At the DFT-PBEsol level, MnFeCoNi [Pmm2] (+1.6% uniaxial strain along [100], other dimensions held) shows an electronic DOS in a window of about ±0.4 eV centered on the Fermi energy of 1.245 states/eV per atom, a largest single-site spin moment (m<sub>max</sub>) of 2.417 μB, an E<sub>strain</sub> of 2.976 meV atom⁻¹ and a σ<sub>uniaxial</sub> (tensile > 0) of 5.697 GPa.
According to DFT-PBEsol, Mo7CrN8 [P3m1] (+3.6% biaxial strain in the (0001) plane, other dimensions held) (remark: doubtful: the average over energy may be far from the value at the Fermi level itself, and can even change the other way) has an electronic DOS in a window of about ±0.4 eV centered on the Fermi energy of 0.443 states/eV per atom.
According to DFT-PBE, Pt<sub>2</sub>Re<sub>2</sub>S<sub>7</sub>Se [P3m1, #156] has an electronic DOS in a window of about ±0.4 eV centered on the Fermi energy of 0.742 states/eV per atom, a DOS spin polarization near E<sub>F</sub> of 1.55 % and a largest single-site spin moment (m<sub>max</sub>) of 0.226 μB.
According to PW91, Ni<sub>4</sub>Au<sub>5</sub>Sn<sub>3</sub> intermetallic [P3m1, #156] (remark: doubtful: the average over energy may be far from the value at the Fermi level itself, and can even change the other way) has an electronic DOS in a window of about ±0.4 eV centered on the Fermi energy of 0.520 states/eV per atom.
At the PBE+D3(BJ) level, the hafnium vanadium selenide HfVSe<sub>4</sub> [P-3m1, #164] (-2% (0001) biaxial strain) shows an electronic DOS in a window of about ±0.4 eV centered on the Fermi energy of 0.461 states/eV per atom, a DOS spin polarization near E<sub>F</sub> of 45.54 %, a largest single-site spin moment (m<sub>max</sub>) of 1.129 μB, an E<sub>strain</sub> of 6.862 meV atom⁻¹ and an average in-plane normal stress (+ tensile, − compressive) of -2.493 GPa.
At the DFT-PBE level, Mg10TlAl [C2] shows an electronic DOS in a window of about ±0.4 eV centered on the Fermi energy of 0.406 states/eV per atom.
According to revPBE, the niobium zirconium aluminum nitride NbZr<sub>2</sub>Al<sub>3</sub>N<sub>6</sub> [P3m1, #156] has an electronic DOS in a window of about ±0.4 eV centered on the Fermi energy of 0.189 states/eV per atom.
At the DFT-PBE level, Ni<sub>2</sub>AuSn intermetallic [P4/mmm, #123] shows an electronic DOS in a window of about ±0.4 eV centered on the Fermi energy of 0.616 states/eV per atom.
At the DFT-PBE level, Si<sub>6</sub>C<sub>5</sub>Ge [Cm, #8] (+1.5% [100]/[010] shear strain) shows an electronic DOS in a window of about ±0.4 eV centered on the Fermi energy of 0.086 states/eV per atom, an E<sub>strain</sub> of 0.857 meV atom⁻¹ and a shear stress of 1.483 GPa.
At the DFT-PBEsol level, cubic spinel cobalt ferrite (remark: doubtful: the run may have ended in a false, metastable or unconverged electronic or spin state) shows an electronic DOS in a window of about ±0.4 eV centered on the Fermi energy of 0.792 states/eV per atom, a DOS spin polarization near E<sub>F</sub> of -94.04 % and a largest single-site spin moment (m<sub>max</sub>) of 2.013 μB.
According to DFT (LDA), AgAu6In5 [P3m1] has an electronic DOS in a window of about ±0.4 eV centered on the Fermi energy of 0.336 states/eV per atom.
At the DFT-PBEsol level, Al2Mo [P4/mmm] shows an electronic DOS in a window of about ±0.4 eV centered on the Fermi energy of 0.462 states/eV per atom.
At the DFT-PBEsol level, hafnium monosilicide [Cmmm, #65] (initial space group Amm2) shows an electronic DOS in a window of about ±0.4 eV centered on the Fermi energy of 0.494 states/eV per atom.
According to PBE+D3(BJ), NbW3S7Se [Pm] (+2% biaxial strain in the (001) plane, other dimensions held) (remark: doubtful: the average over energy may be far from the value at the Fermi level itself, and can even change the other way) has an electronic DOS in a window of about ±0.4 eV centered on the Fermi energy of 0.228 states/eV per atom.
According to PW91, BSb [I4/mmm] (remark: doubtful) has an electronic DOS in a window of about ±0.4 eV centered on the Fermi energy of 0.418 states/eV per atom.
According to rev-vdW-DF2, Pd2Se3S [P21] (-0.5% uniaxial strain along [010]) (remark: doubtful) has an electronic DOS in a window of about ±0.4 eV centered on the Fermi energy of 0.204 states/eV per atom.